Calculated properties

Formula  Symmetry  Case  Theory  Remark  Surface energy γ [J m⁻²]
Gd2S3  Pnma  (001) surface, 7.5 Å film  DFT (r2SCAN)  doubtful: it includes the strain energy of another functional's geometry  0.8
LuKO2(11-20) slab  P63/mmc, hexagonal  thickness t = 6.7 Å  HISS+SOC  doubtful: it includes the strain energy of another functional's geometry  1.1
Au2Ca2PSb(11-20) slab  P3m1, trigonal  thickness t = 8.9 Å  DFT (PBEsol)  -  0.7
Sc3RuRh2Ga3  P-62m  (10-10) surface, 6.3 Å film  DFT (r2SCAN)  -  1.8
Ir2TaZr(110) slab  P4/mmm, tetragonal  thickness t = 6.3 Å  r²SCAN+SOC  -  2.3
BiMgBaH(11-20) slab  P3m1, trigonal  thickness t = 9.6 Å  hybrid DFT (HSE06)  -  0.5
MoTi3C4(11-20) slab  R-3m, rhombohedral  thickness t = 6.1 Å  r²SCAN+rVV10  -  3.7
AcCsS2(11-20) slab  R3m, rhombohedral  thickness t = 6.6 Å  DFT (r2SCAN)  -  0.6
Zn4CdS2Te3(010) slab  Cm, monoclinic  thickness t = 6.2 Å  DFT (r2SCAN)  -  0.4
Zn4S3Te  R3m  (11-20) surface, 7.8 Å film  MACE-MPA-0 (machine-learned potential)  -  0.3
MgSr2Sb2(100) slab  Cmc21, orthorhombic  thickness t = 7.1 Å  hybrid DFT (HSE06)  -  0.8
ZnMg2N2(100) slab  C2/m, monoclinic  thickness t = 13.9 Å  rev-vdW-DF2  doubtful: it includes the strain energy of another functional's geometry  1.2